First-principles data

* TaW3S4Se4 [Cm]: DFT (LDA) DOS within ~0.4 eV of E_F 0.285 states/eV per atom
* HfGe [Fm-3m]: AM05 DOS within ~0.4 eV of E_F 0.278 states/eV per atom
* Ni3Co3Si4 [Pmm2], gold at the nickel position (Au_Ni) (next to 2 Co, 3 Ni and 6 Si), 1 in 12: DFT (LDA) DOS within ~0.4 eV of E_F 0.780 states/eV per atom, spin polarization near E_F -10.11 %, total magnetic moment per cell 2.812 Bohr magnetons, maximum site-projected spin moment 0.431 Bohr magnetons
* Pd3NiSi4 [Pm], neutral Pd vacancy (site 2 of 3), 32-atom cell: r2SCAN+SOC DOS within ~0.4 eV of E_F 0.280 states/eV per atom